Computed values

Within DFT (PBEsol), ZnZr2Sn (space group I4/mmm) (on the lattice of MgZr2Sn) is found to have a DOS within ~0.2 eV of EF of 0.631 states/eV per atom, an average electron speed at the Fermi level of 4.557 10⁵ m/s, an orientationally averaged unscreened plasma frequency of 4.319 eV, an in-plane Drude plasma frequency of 4.790 eV, a free-carrier plasma energy in the c direction of 3.176 eV and a (ρλ)_avg over directions of 13.99 10⁻¹⁶ Ω m².

Au₂TiF₆ (space group P3̄1m, no. 162) was studied in DFT (PBEsol) (remark: doubtful: the cell is unstable against strain in DFT), where its single-crystal elastic constant C11 equals 65.26 GPa, its single-crystal elastic constant C12 equals 58.57 GPa, its single-crystal elastic constant C13 equals 72.89 GPa, its single-crystal elastic constant C33 equals 180.9 GPa and its single-crystal elastic constant C44 equals -36.21 GPa.

NaAlGeO₄ (space group I4̄, no. 82) was studied in DFT (r2SCAN), where its static relative permittivity equals 6.

Mg₂Zn₃S₄Se (space group Imm2, no. 44) was studied in DFT (r2SCAN), where its average volume per atom equals 21 A^3/atom.

Within PET-MAD-S 1.6 (machine-learned potential), Cu2CdSnTe4 (space group I-42m) (+2.25% uniaxial strain along [100]) is found to have a wavenumber of the lowest-lying optical phonon at the Brillouin zone centre (negative if imaginary) of 44.02 cm^-1.

L12 TaRh3 (space group Pm-3m) (-2.4% uniaxial strain along [001]) was studied in PET-OMAD-S (machine-learned potential), where its wavenumber of the lowest-lying optical phonon at the Brillouin zone centre (negative if imaginary) equals 134.2 cm^-1.

Within DFT-LDA, magnesium metagermanate (MgGeO₃) (space group Pmma, no. 51) (remark: doubtful: it includes the strain energy of another functional's geometry) is found to have an energy difference ΔE with respect to the R3̄ phase of 163.6 meV/atom.

Within DFT-LDA, RhPt3Zn4 (space group P4/mmm) is found to have a heat of formation of -0.5 eV/atom.